crystal & space group & case & functional & result \\
\hline
trigonal RbNa$_5$Bi$_2$ & P3m1 & - & r²SCAN+rVV10 & modulus of rigidity 9 GPa; Young's modulus (Y) 22 GPa \\
Zr5Al3N & P63/mcm & (10-10) surface & the study of adsorption in HSE06 (starting from r²SCAN's structures) & HSE06 adsorption energy of H -0.807 eV \\